Calculated properties

orthorhombic Mn2PAs (Pmn21, #31) (-1.5% (001) biaxial strain) was studied in DFT-PBEsol, where its volume equals 12 Å³/atom.
hexagonal VNb2CN2 (P-6m2, #187) was studied in DFT-PBEsol, where its volume equals 10 Å³/atom.